According to r2SCAN meta-GGA, monoclinic Ca2CuAg (#11) has a R(450 nm) of 60 %, a R(550 nm) of 71 %, a R(633 nm) of 67 % and a R(650 nm) of 66 %.